Computed values

* bare AlN(10-10), etch step *Al + *NH2 + HBr(g) → *Al-Br + NH3(g) (HBr turning NH2 into NH3; once the site has reacted with 2 HBr), 0.93 nm² cell: r2SCAN+rVV10 length of the new Al-Br bond in the product 2.48 Å